At the HSE06 hybrid DFT level, a (010)-oriented NbV2W3Mo6 surface in Cmmm (4.7 Å film) (remark: doubtful: it includes the strain energy of another functional's geometry) shows a surface energy of 3.95 J/m2.
According to DFT-LDA, the (100) surface of Cu2Ru3O8 in C2/m (4.7 Å film) has a net magnetic moment of 0.06 μB/atom.
At the DFT (PBEsol) level, antimony at the magnesium position (Sb(Mg)) in Rb3MgH5 in I4/mcm (1 in 4) shows a substitution energy of 2.41 eV.
According to r2SCAN meta-GGA, Ca2PdCuP2 in P-6m2 has a lattice constant a of 4.034 Å and a lattice constant c of 8.168 Å.